crystal & symmetry & method & result \\
\hline
V2CrCo3Ga2 & Pn-3m & r²SCAN & Re εr at 633 nm wavelength 31; imaginary permittivity ε″ at 633 nm 28 \\
La2Sb2O7 & P1 & r²SCAN & Bader volume averaged over La sites 18.8 Å³; Bader volume averaged over Sb sites 13.8 Å³; Bader volume averaged over O sites 14.4 Å³ \\
SrLa3Ir & Imma & r²SCAN & theoretical SOC-corrected band gap 0.00 eV \\
TiNiPt3 & C2/m & r²SCAN & heat of formation -0.66 eV/atom \\